First-principles data

DFT-HSE06 run on In3Te4 (P-43m), Sn substituting for In, 1 in 12 finished: density of states within about 0.4 eV of the Fermi level = 0.365 states/eV per atom